Compound; Symmetry; System; Theory; Work function [eV]; expt.
L10 PdZn; -; (101) surface plane; r²SCAN; 4.7; -
CaPtAl₄Si₂; P4/mmm, No. 123; (102) surface plane; r²SCAN; 4.2; -
LiPd₂Bi; Fm3̄m, No. 225; (110) surface plane; r²SCAN; 4.0; -
AlB2-type zirconium diboride; P6/mmm, No. 191; (101̄1) surface plane; PBE; 4.1; ZrB2 (P6/mmm): work function 3.7 eV (probably effective work function, type uncertain, thermionic emission)
L12 LiAu₃; -; (111) surface plane; PBE; 4.6; -
C15 LaRh₂; Fd3̄m, No. 227; (111) surface plane; r²SCAN; 2.7; -
B2 RhGa; -; (210) surface plane; r²SCAN; 4.6; -
UOs2Si2; I4/mmm; (112) surface; r²SCAN; 4.2; -
La₂NiSb; Pnma, No. 62; (001) surface plane; r²SCAN; 2.8; -
DyAcSi; Pnma, No. 62; (201) surface plane; r²SCAN; 2.8; -
heazlewoodite (trinickel disulfide); -; (101̄1) surface plane, NM calculation; PBE; 4.6; -
PdPb₃; Cmce, No. 64; (100) surface plane; r2SCAN+rVV10; 3.9; -
Ba2Sr2Cu15; R-3m; (0001) surface; PBE; 2.3; -
Pt2Mo-type MoNi2; Immm; (101) surface, no spin; r²SCAN; 5.0; -
Pt2PdSi; I4/mcm; (101) surface; r²SCAN; 5.3; -
ZrIr₄Pt₂Al₃; P4/mmm, No. 123; (001) surface plane; r²SCAN; 4.9; -